Calculated properties

dried a-SiO₂ substrate with strained Si exposed at the surface and free OH at 1.4 groups/nm², reaction O-H* + PCl3 → O-PCl2* + HCl, 1.45 nm² periodic slab model by r2SCAN+rVV10 (remark: one patch of a glass that a learned potential made; the slab has a lower form) => partial charge of the reacting O atom at the transition state from Bader analysis -1.41 e, partial charge of the reacting H atom at the transition state from Bader analysis 0.64 e, partial charge of the reacting P atom at the transition state from Bader analysis 1.48 e, partial charge of the reacting Cl atom at the transition state from Bader analysis -0.53 e
clean (0001) facet of Ru, reaction RuO4 → RuO3* + O* at a full inhibitor layer of acetic acid (bound by AcOH → C2H3O2* + ½ H2; 7.6 per nm²), less one molecule per cell,, 1.57 nm² periodic slab model by r2SCAN+rVV10 => partial charge of the reacting O atom at the transition state from Bader analysis -0.84 e
a-HfO₂ (6.7 OH/nm²), reaction O-H* + Ru(tmm)(CO)3 → O-Ru(CO)3(tmm·H)* (Ru(tmm)(CO)3 = tricarbonyl(trimethylenemethane)ruthenium) at a full inhibitor layer of bis(dimethylamino)dimethylsilane (bound by SiMe2(NMe2)2 + H* → SiC4H12N* + C2H7N; 1.7 per nm²), 1.19 nm² periodic slab model by r2SCAN+rVV10 (remark: one patch of a glass that a learned potential made) => partial charge of the reacting O atom at the transition state from Bader analysis -1.18 e, partial charge of the reacting H atom at the transition state from Bader analysis 0.38 e, partial charge of the reacting Ru atom at the transition state from Bader analysis 1.08 e, partial charge of the reacting C atom at the transition state from Bader analysis -0.21 e
clean (0001) facet of α-phase Al₂O₃, reaction NH3 → NH2* + H* (dissociative adsorption), 1.37 nm² simulation cell by r2SCAN+rVV10 => QTAIM (Bader) charge of the reacting O atom at the transition state -1.60 e, QTAIM (Bader) charge of the reacting Al atom at the transition state 2.56 e, QTAIM (Bader) charge of the reacting N atom at the transition state -1.45 e, QTAIM (Bader) charge of the reacting H atom at the transition state 0.63 e